DFT results

| Formula | System | Theory | Remark | Principal component of A(⁹³Nb) with the smallest absolute value [MHz] | ⁹³Nb principal hyperfine coupling constant of intermediate magnitude [MHz] | Largest-magnitude principal value of the ⁹³Nb hyperfine tensor [MHz] | Core contribution to the ⁹³Nb Fermi contact term [MHz] |
|---|---|---|---|---|---|---|---|
| zinc-blende Si0.5Ge0.5 | point defect Nb(Si), an ordered alloy, charge 0, spin 1/2, about D2d symmetry, nucleus: Nb with 4 Ge at 2.54 Å, part of the defect and with the most spin | DFT-HSE06 | transition-metal guests' couplings missed their lab check; much of the isotropic part may be the PAW potential's error; the PAW potential put a test molecule's isotropic part far off; the orbital term is left out, and may be large | 21.7 | 21.7 | -185 | -37.3 |